Simulation summary

When Cr migration by the interstitial mechanism in monoclinic HfO2 (P21/c) (path: the lowest for long-range travel along one line, charge +3) is calculated with PBEsol (remark: not checked against measurements), the E$_{mig}$ is 2.42 eV.
When Cu diffusion via vacancies in hafnium diboride (P6/mmm, No. 191) (Hf-site substitutional–vacancy pair, vacancy also on the Hf site) is calculated with RPBE on r2SCAN geometries (remark: not checked against measurements; an upper bound; activation energies built on it missed their lab check), the in-plane migration barrier, (001) plane is 4.34 eV, the E$_{m}$ (3D), upper bound is 8.25 eV and the E$_{saddle}$,max (solute hops) − E$_{min}$ (solute–vacancy pair) is 0.15 eV.